compound & space group & case & theory & remark & result \\
\hline
Pb2Bi2Te5 & P-3m1 & - & r²SCAN+rVV10 & - & minimum Pb–Te interatomic distance 3.02 Å; minimum Bi–Te interatomic distance 3.07 Å \\
Mg2ZrO4 & C2/m & electrons & HSE06 + spin-orbit coupling & - & largest ratio of power factor to scattering time at 300 K 4.9 ×10¹⁰ W/(m K² s); largest ratio of power factor to scattering time at 600 K 16 ×10¹⁰ W/(m K² s); largest ratio of power factor to scattering time at 900 K 28 ×10¹⁰ W/(m K² s) \\
MgGaSb & Pnma, No. 62 & - & DFT-r2SCAN & - & average on-site harmonic force constant for magnesium 51 N/m; average on-site harmonic force constant for gallium 31 N/m; average on-site harmonic force constant for antimony 76 N/m \\
Pr2ZrS5 & Pnma & at 300 K & DFT-r2SCAN & - & phonon thermal conductivity 2.7 W/(m·K); isotopically pure lattice thermal conductivity 2.8 W/(m·K); lattice thermal conductivity at a grain size of 100 nm 1.9 W/(m·K); phonon thermal diffusivity D$_{ph}$ 1.6 mm²/s; C$_V$ per unit volume 1.73 MJ/(m³ K); heat-capacity-weighted anharmonic linewidth-to-frequency ratio in percent 1.7 \\
rhombohedral In$_2$O$_3$ & - & p-type transport & HSE06 + spin-orbit coupling & - & S (900 K, doping 1e+18 cm⁻³) 937 μV/K; S (900 K, doping 1e+19 cm⁻³) 739 μV/K; S (900 K, doping 1e+20 cm⁻³) 540 μV/K; S (900 K, doping 1e+21 cm⁻³) 343 μV/K \\
zinc-blende BP & F$\bar{4}$3m, No. 216 & - & r²SCAN + spin-orbit coupling & - & undoped Seebeck coefficient at 900 K in the density-of-states scattering model 88 μV/K \\
ErBi2O4Br & P4/mmm & electrons & DFT-HSE06 & - & S (900 K, doping 1e+18 cm⁻³) -472 μV/K; S (900 K, doping 1e+19 cm⁻³) -278 μV/K; S (900 K, doping 1e+20 cm⁻³) -111 μV/K \\
NbSe$_2$Br$_2$ & C2/m, No. 12 & electrons as charge carriers & r²SCAN + spin-orbit coupling & The undoped crystal's own electrons and holes change the coefficient by 10 μV/K or more up to 10¹⁸ per cm³ at 900 K, and the second set's often at heavier doping and lower temperature too. Those values hang on the gap, and on giving electrons and holes the same relaxation time. r2SCAN usually makes a gap too narrow. HSE06 gives these bands a gap of 1.73 eV & S (300 K, doping 1e+18 cm⁻³) -686 μV/K; S (300 K, doping 1e+19 cm⁻³) -488 μV/K; S (300 K, doping 1e+20 cm⁻³) -290 μV/K; S (300 K, doping 1e+21 cm⁻³) -100 μV/K \\
CaMg$_3$Si$_4$O$_{12}$ & C2, No. 5 & electrons as charge carriers & HSE06 + spin-orbit coupling & - & S (900 K, doping 1e+18 cm⁻³) -537 μV/K; S (900 K, doping 1e+19 cm⁻³) -340 μV/K; S (900 K, doping 1e+20 cm⁻³) -158 μV/K \\
Sn$_2$TeSe$_6$ & C2/m, No. 12 & electrons as charge carriers & r²SCAN + spin-orbit coupling & The undoped crystal's own electrons and holes change the coefficient by 10 μV/K or more up to 10¹⁹ per cm³ at 600 K and up to 10²⁰ at 900 K, and the second set's often at heavier doping and lower temperature too. Those values hang on the gap, and on giving electrons and holes the same relaxation time. r2SCAN usually makes a gap too narrow. HSE06 gives these bands a gap of 0.58 eV & largest ratio of power factor to scattering time at 300 K 9.4 ×10¹⁰ W/(m K² s); largest ratio of power factor to scattering time at 600 K 28 ×10¹⁰ W/(m K² s); largest ratio of power factor to scattering time at 900 K 44 ×10¹⁰ W/(m K² s) \\
Ba$_2$Sr(PO$_4$)$_2$ & R$\bar{3}$m, No. 166 & p-type transport & r²SCAN + spin-orbit coupling & - & S (900 K, doping 1e+18 cm⁻³) 820 μV/K; S (900 K, doping 1e+19 cm⁻³) 622 μV/K; S (900 K, doping 1e+20 cm⁻³) 424 μV/K; S (900 K, doping 1e+21 cm⁻³) 227 μV/K \\
Nb$_2$O$_3$ & C2/c, No. 15 & temp. 600 K & DFT-r2SCAN & metallic, and in good metals electrons carry most of the heat; by r2SCAN, their part is 11 W/(m K) at 300 K; the lattice part leaves out scattering by electrons, so may be too high & κ$_L$ ∥ a (within one 100 nm grain) 7.0 W/(m·K); intragranular κ$_{lat}$ along the b axis (grain size 100 nm) 7.8 W/(m·K); κ$_L$ along c in a single 100 nm grain 6.9 W/(m·K) \\
SrAu$_2$GeSe$_4$ & I222, No. 23 & - & HSE06 + spin-orbit coupling & - & intrinsic electrical conductivity divided by the relaxation time at 600 K 7.4e-05 ×10¹⁸ per Ω m s; intrinsic electrical conductivity divided by the relaxation time at 900 K 0.0051 ×10¹⁸ per Ω m s \\
SrCaGaGeN & P21/m & - & DFT-r2SCAN & - & √⟨u_a²⟩ of N at 298 K 0.083 Å; √⟨u_b²⟩ of N at 298 K 0.101 Å; N c-axis RMS displacement at 298 K 0.108 Å \\
Li$_3$NdSb$_2$ & P$\bar{3}$m1, No. 164 & - & DFT-HSE06 & - & undoped Seebeck coefficient at 300 K in the density-of-states scattering model 116 μV/K; undoped Seebeck coefficient at 600 K in the density-of-states scattering model 90 μV/K; undoped Seebeck coefficient at 900 K in the density-of-states scattering model 77 μV/K \\
K$_2$Pb$_2$Ge$_2$O$_7$ & P$\bar{3}$, No. 147 & - & DFT-r2SCAN & - & specific isochoric heat capacity c$_v$ at T = 298 K 0.348 J/(g K) \\
Ag$_2$InAsS$_4$ & P1, No. 1 & - & DFT-r2SCAN & - & frequency of the most intense Raman mode 289 1/cm; Raman peak area percent (strongest line) 19; scattering efficiency of the strongest Raman line 11000 ×10⁻⁹ per cm per sr; Raman efficiency summed over all modes 57000 ×10⁻⁹ per cm per sr; average electronic permittivity ε$_{el}$ 9.54 \\
InOF & Fddd, No. 70 & electrons as charge carriers & HSE06 + spin-orbit coupling & - & largest ratio of power factor to scattering time at 300 K 2.2 ×10¹⁰ W/(m K² s); largest ratio of power factor to scattering time at 600 K 6.1 ×10¹⁰ W/(m K² s); largest ratio of power factor to scattering time at 900 K 11 ×10¹⁰ W/(m K² s) \\
Sr4O(SeO3)Se2 & Pm & - & DFT-r2SCAN & - & max. EO coefficient r$_{ij}$ 2.90 pm/V; largest EO figure of merit n³r 24.8 pm/V; maximum n³r/ε with ε along the applied field 2.14 pm/V \\
Mg$_3$MoN$_4$ & C2/m, No. 12 & p-type transport & r²SCAN + spin-orbit coupling & - & S (300 K, doping 1e+18 cm⁻³) 501 μV/K; S (300 K, doping 1e+19 cm⁻³) 306 μV/K; S (300 K, doping 1e+20 cm⁻³) 130 μV/K; S (300 K, doping 1e+21 cm⁻³) 35 μV/K \\
La$_3$ONSe$_2$ & C2/m, No. 12 & - & DFT-r2SCAN & - & ω$_{LO}$,max 583 1/cm \\
K$_2$ZrO$_3$ & Pnma, No. 62 & temp. 300 K & DFT-r2SCAN & - & median free path ℓ of the phonons that carry heat 4.2 nm; median group velocity of heat-carrying phonons 2.9 km/s; median lifetime of heat-carrying phonons 1.1 ps \\
V$_2$(SO$_4$)$_3$ & C2/c, No. 15 & temp. 300 K & r²SCAN+U & - & 50% thermal conductivity accumulation frequency 60 1/cm; 90% thermal conductivity accumulation frequency 265 1/cm \\
beta-FeSe & P4/nmm, No. 129 & - & r²SCAN+rVV10 & - & Fe c-axis RMS displacement at 298 K 0.133 Å; rms displacement of Fe perpendicular to c at 298 K 0.100 Å; Se c-axis RMS displacement at 298 K 0.112 Å; rms displacement of Se perpendicular to c at 298 K 0.112 Å \\